{"compound": "Al3As4In2N", "space_group": "Imm2, orthorhombic", "method": "r²SCAN", "average Al nearest-neighbor distance [Å]": 2.321}
{"compound": "AlGa5N3P3", "space_group": "Cm", "method": "r²SCAN+D3(BJ)", "average Al nearest-neighbor distance [Å]": 1.866, "average Ga nearest-neighbor distance [Å]": 2.037}